Computed values

PBE run on Ga₄PtRhLi₂ [R3̄m], Cᵢ[0], supercell of 32 atoms finished: maximum change in position of a host atom = 0.584 Å
r2SCAN run on YSi₂TaO₈ [I4̄], V_O[0] (site 2 of 2), supercell of 24 atoms finished: maximum change in position of a host atom = 0.221 Å
PBE+D3(BJ) run on ReMo₂WS₈ [Pmm2], Wᵢ[0], supercell of 24 atoms (remark: doubtful: the cells may differ in a second way, such as a distortion that only some of them made, so their differences needn't come from the stated change) finished: maximum change in position of a host atom = 1.980 Å
PBEsol run on In₄PAs₂Sb [Pm], Sbᵢ[0], supercell of 32 atoms finished: maximum change in position of a host atom = 2.415 Å
r2SCAN run on In₆P₅As [C222], Pᵢ[0], supercell of 24 atoms finished: maximum change in position of a host atom = 1.116 Å
PBEsol run on rhombohedral Sb, Bᵢ[0], supercell of 32 atoms finished: maximum change in position of a host atom = 0.782 Å
PBEsol run on Ta₂Si₃C₅ [R3m], Liᵢ[0], supercell of 40 atoms finished: maximum change in position of a host atom = 0.656 Å
rVV10 run on Ge₈S₂Se₃Te₃ [Pm], Teᵢ[0], supercell of 32 atoms finished: maximum change in position of a host atom = 1.197 Å
r2SCAN run on B1 HfC, Bᵢ[0], supercell of 32 atoms finished: maximum change in position of a host atom = 0.240 Å
LDA run on WCs₄SeO₆ [P3], V_Cs[0] (site 4 of 4), supercell of 36 atoms finished: maximum change in position of a host atom = 0.319 Å
PBEsol run on galena (PbS) [Fm-3m], neutral S interstitial, 32-atom cell finished: maximum change in position of a host atom = 0.997 Å
r2SCAN run on Ga5N2P2As [R3m], neutral H interstitial, 40-atom cell finished: maximum change in position of a host atom = 0.732 Å
r2SCAN run on S-Al₂CuMg, Alᵢ[0], supercell of 32 atoms finished: maximum change in position of a host atom = 2.635 Å
PBE+D3(BJ) run on RuBr3 [P63/mcm], neutral H interstitial, 24-atom cell finished: maximum change in position of a host atom = 0.173 Å
r²SCAN+D3(BJ) run on TiHf₂Se₆ [C2/m], Seᵢ[0], supercell of 27 atoms finished: maximum change in position of a host atom = 1.197 Å
PBEsol run on NbTiPb₂O₆ [P4/mmm], Hᵢ[0], supercell of 30 atoms finished: maximum change in position of a host atom = 0.550 Å